## amorphous InGaZnO$_{4}$, Zn atom (bonded to 5 O; 2.90 Å from the defect) at interstitial H (charge +1; as a hydroxyl; nearest metals Zn at 2.3 Å, Zn at 2.6 Å, Zn at 2.6 Å, Zn at 2.7 Å and Ga at 2.8 Å)
HSE06 on r2SCAN geometries results
remark: such values missed their lab check; a learned potential made the glass; the sign means little, as η is near 1
quadrupole coupling C_Q of ⁶⁷Zn: -17.3 MHz

## a-In–Ga–Zn–O with cation ratio In:Ga:Zn = 2:1:2, Zn atom (bonded to 4 O at 1.93 to 2.06 Å), pristine structure from quench run 4
LAK on r2SCAN geometries results
remark: such values missed their lab check; a learned potential made the glass
quadrupole coupling C_Q of ⁶⁷Zn: 23.1 MHz